Simulation summary

r2SCAN+D3(BJ) run on monoclinic Hg6S5Te (space group C2) (remark: doubtful: two programs disagree under rev-vdW-DF2) finished: lattice constant b = 4.245 Å